DFT results

According to rMS-RPBEl, TiVS2Se2 (P-3m1, no. 164) (on the lattice of HfVS2Se2) has a magnetization M of 0.17 μB/atom.